near-interfacial oxygen vacancy in the SiO2/Si(001) system (d = 0.6 Å from interface 2 into a-SiO2, local coordination 2 × Si) was studied in DFT-HSE06 (remark: one site in one model; this method missed its lab check), where its isotropic Si-29 hyperfine coupling of the atom with the most spin (charge state +1) equals -1030.0 MHz.